Computed values

When the homogeneous gas-phase protolytic reaction between PtF5I and HI producing PtF4I2 and HF is calculated with transition-state theory with Eckart tunneling on ωB97M-V//ωB97X-D3(BJ) (remark: this method missed its lab check on rates; in ωB97M-V at 300 °C it's limited by collisions, so only an upper bound; a lower saddle may exist; one step's saddle wasn't found in DFT; overstated, as the saddle lies below the reactants; strong spin-orbit coupling is left out), the log10 of the ratio of reaction rate to collision rate at 100 °C in the high-pressure limit is 0.0, the log10 of the ratio of reaction rate to collision rate at 200 °C in the high-pressure limit is 0.0, the log10 of the ratio of reaction rate to collision rate at 300 °C in the high-pressure limit is 0.0 and the log10 of the ratio of reaction rate to collision rate at 400 °C in the high-pressure limit is 0.0. When the gas-phase abstraction Rh(EtCp)(CO)2 + Br → Rh(cyclo[C(CHCH3)CHCHCHCH])(CO)2 + HBr is calculated with transition-state theory with Eckart tunneling on ωB97M-V//ωB97X-D3(BJ) (remark: not checked against measurements; the pair may be trapped as a complex), the log10 of the ratio of reaction rate to collision rate at 100 °C in the high-pressure limit is -3.2, the log10 of the ratio of reaction rate to collision rate at 200 °C in the high-pressure limit is -3.1, the log10 of the ratio of reaction rate to collision rate at 300 °C in the high-pressure limit is -3.0 and the log10 of the ratio of reaction rate to collision rate at 400 °C in the high-pressure limit is -2.9. When the gas-phase protolysis SiHCl3 + HBr → SiHBrCl2 + HCl is calculated with transition-state theory with Eckart tunneling on ωB97M-V//ωB97X-D3(BJ) (remark: this method missed its lab check on rates), the log10 of the ratio of reaction rate to collision rate at 100 °C in the high-pressure limit is -25.6, the log10 of the ratio of reaction rate to collision rate at 200 °C in the high-pressure limit is -20.9, the log10 of the ratio of reaction rate to collision rate at 300 °C in the high-pressure limit is -17.9 and the log10 of the ratio of reaction rate to collision rate at 400 °C in the high-pressure limit is -15.7. We ran transition-state theory with Eckart tunneling on ωB97M-V//ωB97X-D3(BJ) on the gas-phase abstraction Rh(EtCp)(chd) + OH → Rh(cyclo[CH2CHCHCHCHCH])(EtCp) + H2O (chd: 1,3-cyclohexadiene) (remark: not checked against measurements; in ωB97M-V at 300 °C it's limited by collisions, so only an upper bound; part of the path wasn't followed, so the barrier may be higher; overstated, as the saddle lies below the reactants) and found that its log10 of the ratio of reaction rate to collision rate at 100 °C in the high-pressure limit is 0.0, its log10 of the ratio of reaction rate to collision rate at 200 °C in the high-pressure limit is 0.0, its log10 of the ratio of reaction rate to collision rate at 300 °C in the high-pressure limit is 0.0 and its log10 of the ratio of reaction rate to collision rate at 400 °C in the high-pressure limit is -0.1. We ran transition-state theory with Eckart tunneling on ωB97M-V//ωB97X-D3(BJ) on the gas-phase reaction Hf(CH3O)(MeCp)2(CH3) + B(OH)(OSiH3)2 → Hf(OB(OSiH3)2)(CH3O)(MeCp)2 + CH4 (second reactant: a molecular model of boron's hydroxyl; surface modeled: silica) (remark: not checked against measurements; another of the model's groups binds in the highest saddle, which may lie too low) and found that its log10 of the ratio of reaction rate to collision rate at 100 °C in the high-pressure limit is -10.8, its log10 of the ratio of reaction rate to collision rate at 200 °C in the high-pressure limit is -10.5, its log10 of the ratio of reaction rate to collision rate at 300 °C in the high-pressure limit is -10.2 and its log10 of the ratio of reaction rate to collision rate at 400 °C in the high-pressure limit is -9.9. We ran transition-state theory with Eckart tunneling on ωB97M-V//ωB97X-D3(BJ) on the gas-phase ligand exchange MoCp2Cl2 + Al(CH3)3 → Mo(CH3)Cp2Cl + Al(CH3)2Cl (remark: not checked against measurements; spin-contaminated; a far lower saddle may exist; another path may be far faster) and found that its log10 of the ratio of reaction rate to collision rate at 100 °C in the high-pressure limit is -9.8, its log10 of the ratio of reaction rate to collision rate at 200 °C in the high-pressure limit is -9.1, its log10 of the ratio of reaction rate to collision rate at 300 °C in the high-pressure limit is -8.6 and its log10 of the ratio of reaction rate to collision rate at 400 °C in the high-pressure limit is -8.2. We ran transition-state theory with Eckart tunneling on ωB97M-V//ωB97X-D3(BJ) on gas-phase ligand exchange between Ir(CH3)3F3 and Al(CH3)3 to form Ir(CH3)4F2 and Al(CH3)2F (remark: not checked against measurements; part of the path wasn't followed, so the barrier may be higher; overstated, as the saddle lies below the reactants; the pair may be trapped as a complex; strong spin-orbit coupling is left out) and found that its log10 of the ratio of reaction rate to collision rate at 100 °C in the high-pressure limit is 0.0, its log10 of the ratio of reaction rate to collision rate at 200 °C in the high-pressure limit is 0.0, its log10 of the ratio of reaction rate to collision rate at 300 °C in the high-pressure limit is -0.5 and its log10 of the ratio of reaction rate to collision rate at 400 °C in the high-pressure limit is -1.3. When the gas-phase reaction MoO2(acac)2 + SiH3NHSiH3 → MoO(N(SiH3)2)(acac)2(OH) (second reactant: a molecular model of an imide bridge; surface modeled: silicon nitride; acac: acetylacetonate) is calculated with transition-state theory with Eckart tunneling on ωB97M-V//ωB97X-D3(BJ) (remark: not checked against measurements; part of the path wasn't followed, so the barrier may be higher), the log10 of the ratio of reaction rate to collision rate at 100 °C in the high-pressure limit is -24.0, the log10 of the ratio of reaction rate to collision rate at 200 °C in the high-pressure limit is -20.6, the log10 of the ratio of reaction rate to collision rate at 300 °C in the high-pressure limit is -18.3 and the log10 of the ratio of reaction rate to collision rate at 400 °C in the high-pressure limit is -16.6.